First-principles data

MgScB₄ in P6/mmm, no. 191 by r2SCAN -> average volume per atom 9.8 A^3/atom
Bi₅PbBa₄ in Pmmm, no. 47 by r2SCAN+rVV10 -> average volume per atom 38.5 A^3/atom
Ba₄As₃ in I-43d, no. 220 by LDA -> average volume per atom 32.5 A^3/atom
Ga₃InS₅ in P2₁, no. 4 by r2SCAN+rVV10 -> average volume per atom 23.0 A^3/atom
Li4TaNb3O12 in R3 by HSE06 -> average volume per atom 10.5 A^3/atom
Al₄AgK₃O₈ in P2₁/c, no. 14 by r2SCAN+rVV10 -> average volume per atom 13.6 A^3/atom
FeBe4Ge in F-43m by r2SCAN -> average volume per atom 8.7 A^3/atom
Si₇Se₁₂S₂ in I-4, no. 82 by r2SCAN -> average volume per atom 43.8 A^3/atom